a free-standing (-111) film of 6 cation layers cut from monoclinic (P21/c) ZrO2, bare, doped with 1 Mg for Zr and 1 O vacancy per 44 Å² cell, dopants in the middle layers
functional: r2SCAN+rVV10
remark: not checked against measurements; the k-mesh can miss a band edge
ionisation energy I measured to the upper of the slab's two vacuum levels: 6.85 eV
ionisation energy I measured to the lower of the slab's two vacuum levels: 6.71 eV
EA (higher-vacuum-level surface): 3.26 eV
electron affinity E_ea of the termination with the lower vacuum energy: 3.11 eV
computed energy band gap (counting any surface states): 3.6 eV

Pca2_1 ZrO₂ (100) slab in vacuum (6 cation layers), clean 1×2 slab, polar direction c, 1 V_O and 1 substitutional Be on Zr sites per 51 Å² cell, dopants in cation layer 2 (surface = 1)
functional: one-shot HSE06 on r2SCAN+rVV10 orbitals and geometries
remark: not checked against measurements; the k-mesh can miss a band edge
IE (dopant-side face): 8.60 eV
E_vac − E_VBM at the far surface: 8.35 eV
electron affinity χ on the dopant side: 3.38 eV
electron affinity of the far surface: 3.12 eV
computed energy band gap (counting any surface states): 5.2 eV

free-standing rutile (P42/mnm) TiO₂(110) slab with 6 cation layers, 2×1 cell, bare, 2 In and 1 V_O per 38 Å² cell with In substituted for Ti, dopants in the outermost cation layer
functional: r2SCAN+rVV10
remark: not checked against measurements; the k-mesh can miss a band edge
IE (dopant-side face): 7.18 eV
E_vac − E_VBM at the far surface: 7.65 eV
electron affinity χ on the dopant side: 4.81 eV
electron affinity of the far surface: 5.28 eV
computed energy band gap (counting any surface states): 2.4 eV

isolated slab of 6 cation layers cleaved from bulk Fm-3m fluorite CeO₂ parallel to (100), each surface carrying 1 added HCl per 29 Å²
functional: HSE06 on r2SCAN+rVV10 geometries
remark: this method missed its lab check; sensitive to the arrangement of H; the k-mesh can miss a band edge
ionization energy from the bulk VBM averaged over both surfaces: 8.96 eV

isolated TiO₂(110) slab of 4 cation planes built from the α-PbO₂-like Pbcn phase, hkl in the 4.5 × 5.5 × 4.9 Å cell setting, 2 HF/35 Å² adsorbed on each face
functional: r2SCAN+rVV10
remark: not checked against measurements; sensitive to the arrangement of H; the k-mesh can miss a band edge
ionization energy averaged over both surfaces: 8.18 eV
electron affinity averaged over both surfaces: 4.97 eV
computed energy band gap (counting any surface states): 3.2 eV

a free-standing (111) film of 5 cation layers cut from polar orthorhombic (Pca21) Hf0.5Zr0.5O2, polar axis c, Hf and Zr in alternate planes, with 4 × (O added as a peroxide) on each face per 45 Å² cell
functional: r2SCAN+rVV10
remark: not checked against measurements; the k-mesh can miss a band edge
IP (P⁻ surface): 7.72 eV
EA of the negatively polarized surface: 5.31 eV
computed energy band gap (counting any surface states): 2.4 eV

a free-standing (111) film of 6 cation layers cut from polar orthorhombic (Pca21) ZrO2, polar axis c, 1×2 cell, with 2 × (OH⁻ added on the positive face and H⁺ added on the negative face), doped with 2 Al for Zr and 1 O vacancy per 92 Å² cell, dopants in the outermost cation layer at the polarization's positive face
functional: r2SCAN+rVV10
remark: not checked against measurements; includes a lasting rearrangement of the host; sensitive to the arrangement of H; the k-mesh can miss a band edge
ionisation energy E_I on the P+ side: 6.61 eV
IP (P⁻ surface): 6.28 eV
electron affinity of the positive polar surface: 2.46 eV
EA of the negatively polarized surface: 2.13 eV
computed energy band gap (counting any surface states): 4.2 eV

Pca2_1 HfO₂ (010) slab in vacuum (6 cation layers), polar axis c, 2×1 cell, bare, doped with 2 Gd for Hf and 1 O vacancy per 53 Å² cell, dopants in the outermost cation layer at the face with the higher vacuum level before doping
functional: r2SCAN+rVV10
remark: not checked against measurements; the k-mesh can miss a band edge; 4f levels left out
ionisation energy at the face with the higher vacuum level before doping: 6.25 eV
ionisation energy at the face with the lower vacuum level before doping: 8.12 eV
EA on the side with the higher vacuum level before dopant incorporation: 2.55 eV
E_A at the face with the lower vacuum level prior to doping: 4.42 eV
computed energy band gap (counting any surface states): 3.7 eV

Pca2_1 ZrO₂ (010) slab in vacuum (6 cation layers), polar c axis, coverage of 2 NH₃ per 27 Å² on each face
functional: r2SCAN+rVV10
remark: the same calculation in HSE06 missed its lab check; sensitive to the arrangement of H; the k-mesh can miss a band edge
ionization energy from the bulk VBM averaged over both surfaces: 4.54 eV

unsupported 8-cation-layer HfO₂ (110) slab cleaved from the tetragonal P42/nmc phase, orientation given for a 3.6 × 3.6 × 5.2 Å bulk cell, uncapped film at its equilibrium in-plane lattice constants, areas referred to the as-cut film
functional: HSE06 on r2SCAN+rVV10 geometries
remark: not checked against measurements; the k-mesh can miss a band edge
ionisation energy I measured to the upper of the slab's two vacuum levels: 8.48 eV
ionisation energy I measured to the lower of the slab's two vacuum levels: 8.39 eV
EA (higher-vacuum-level surface): 3.17 eV
electron affinity E_ea of the termination with the lower vacuum energy: 3.08 eV

free-standing (0001) film of 4 cation layers cut from hexagonal (P-3m1) La₂O₃, orientation referred to a 3.9 Å × 3.9 Å × 6.1 Å cell, 2×2 periodic cell, after adsorption of 3 HF per 53 Å² on each face
functional: r2SCAN+rVV10
remark: not checked against measurements; the film left that phase as it relaxed, and what it became depends on the search; the phase may yet survive in DFT; sensitive to the arrangement of H; the k-mesh can miss a band edge
ionization energy averaged over both surfaces: 5.05 eV
electron affinity averaged over both surfaces: 0.83 eV
computed energy band gap (counting any surface states): 4.2 eV

Pca2_1 ZrO₂ (100) slab in vacuum (6 cation layers), spontaneous polarization along c, 1×2 cell, bare surfaces, 1 Zr replaced by Ce per 51 Å² cell, dopants in the outermost cation plane
functional: one-shot HSE06 on r2SCAN+rVV10 orbitals and geometries
remark: not checked against measurements; the k-mesh can miss a band edge
IE (dopant-side face): 8.16 eV
E_vac − E_VBM at the far surface: 8.35 eV
electron affinity χ on the dopant side: 3.36 eV
electron affinity of the far surface: 3.56 eV
computed energy band gap (counting any surface states): 4.8 eV

a free-standing (001) film of 6 cation layers cut from monoclinic (P21/c) HfO2, 2×1 cell, bare, doped with 2 Nd for Hf and 1 O vacancy per 53 Å² cell, dopants in the outermost cation layer
functional: one-shot HSE06 on r2SCAN+rVV10 orbitals and geometries
remark: not checked against measurements; includes a lasting rearrangement of the host; the k-mesh can miss a band edge; 4f levels left out
IE (dopant-side face): 6.60 eV
E_vac − E_VBM at the far surface: 8.16 eV
electron affinity χ on the dopant side: 1.68 eV
electron affinity of the far surface: 3.24 eV
computed energy band gap (counting any surface states): 4.9 eV

a free-standing (001) film of 6 cation layers cut from polar orthorhombic (Pca21) Hf0.5Zr0.5O2, polar axis c, Hf and Zr in alternate planes, 1×2 cell, with 2 × (OH⁻ added on the positive face and H⁺ added on the negative face), doped with 1 Ca for Hf and 1 O vacancy per 53 Å² cell, dopants in the outermost cation layer at the polarization's negative face
functional: r2SCAN+rVV10
remark: not checked against measurements; sensitive to the arrangement of H; the k-mesh can miss a band edge
ionisation energy E_I on the P+ side: 6.68 eV
IP (P⁻ surface): 6.53 eV
electron affinity of the positive polar surface: 2.65 eV
EA of the negatively polarized surface: 2.50 eV
computed energy band gap (counting any surface states): 4.0 eV

m-HfO₂ (001) slab in vacuum (P21/c, 6 cation layers), 2×1 cell, bare, 2 Sc on Hf sites and 1 O vacancy per 53 Å² cell, dopants in the middle layers
functional: one-shot HSE06 on r2SCAN+rVV10 orbitals and geometries
remark: not checked against measurements; the k-mesh can miss a band edge
ionisation energy I measured to the upper of the slab's two vacuum levels: 8.18 eV
ionisation energy I measured to the lower of the slab's two vacuum levels: 7.70 eV
EA (higher-vacuum-level surface): 3.28 eV
electron affinity E_ea of the termination with the lower vacuum energy: 2.80 eV
computed energy band gap (counting any surface states): 4.9 eV

7-cation-layer α-Al₂O₃(0001) slab (corundum, R-3c) in vacuum, hkl in the 4.8 × 4.8 × 13.0 Å setting, 2×2 supercell, unpassivated, 1 In-substituted Al sites per 78 Å² cell, dopants in the centre of the film
functional: r2SCAN+rVV10
remark: not checked against measurements; the k-mesh can miss a band edge
ionisation energy I measured to the upper of the slab's two vacuum levels: 6.65 eV
ionisation energy I measured to the lower of the slab's two vacuum levels: 6.43 eV
EA (higher-vacuum-level surface): 1.45 eV
electron affinity E_ea of the termination with the lower vacuum energy: 1.23 eV
computed energy band gap (counting any surface states): 5.2 eV

Pca2_1 ZrO₂ (100) slab in vacuum (6 cation layers), polarization along c, 1×2 supercell of 51 Å², unpassivated, 2 Sm on Zr sites plus 1 V_O, dopants in the central layers
functional: r2SCAN+rVV10
remark: not checked against measurements; the doped film is only metastable; the k-mesh can miss a band edge; 4f levels left out
ionisation energy I measured to the upper of the slab's two vacuum levels: 7.58 eV
ionisation energy I measured to the lower of the slab's two vacuum levels: 7.22 eV
EA (higher-vacuum-level surface): 3.89 eV
electron affinity E_ea of the termination with the lower vacuum energy: 3.53 eV
computed energy band gap (counting any surface states): 3.7 eV

m-ZrO₂ (-111) slab in vacuum (P21/c, 6 cation layers), adsorbate 2 H₂O on each face, 2 La on Zr site(s) and 1 O vacancy per 44 Å² surface cell, dopants in the outermost cation layer
functional: r2SCAN+rVV10
remark: not checked against measurements; includes a lasting rearrangement of the host; sensitive to the arrangement of H; the k-mesh can miss a band edge
IE (dopant-side face): 6.29 eV
E_vac − E_VBM at the far surface: 6.62 eV
electron affinity χ on the dopant side: 2.08 eV
electron affinity of the far surface: 2.42 eV
computed energy band gap (counting any surface states): 4.2 eV

isolated TiO₂(101) slab of 6 cation layers cleaved from bulk anatase (I41/amd), 2×1 lateral cell (39 Å²), no adsorbates, 2 substitutional Nd at Ti sites and 1 V_O, dopants in the subsurface cation layer
functional: one-shot HSE06 on r2SCAN+rVV10 orbitals and geometries
remark: not checked against measurements; includes a move of the O vacancy to the surface; the k-mesh can miss a band edge; 4f levels left out
IE (dopant-side face): 8.15 eV
E_vac − E_VBM at the far surface: 8.39 eV

Pca2_1 Hf₀.₅Zr₀.₅O₂ (100) slab in vacuum (6 cation layers), P ∥ c, alternating Hf/Zr planes, 1×2 supercell, unpassivated, 2 Lu_Hf + 1 V_O per 51 Å² cell, dopants in the subsurface cation layer of the face with the lower pre-doping vacuum level
functional: one-shot HSE06 on r2SCAN+rVV10 orbitals and geometries
remark: not checked against measurements; the doped film is only metastable; the k-mesh can miss a band edge; 4f levels left out
ionisation energy at the face with the higher vacuum level before doping: 8.36 eV
ionisation energy at the face with the lower vacuum level before doping: 8.69 eV
EA on the side with the higher vacuum level before dopant incorporation: 3.67 eV
E_A at the face with the lower vacuum level prior to doping: 4.00 eV
computed energy band gap (counting any surface states): 4.7 eV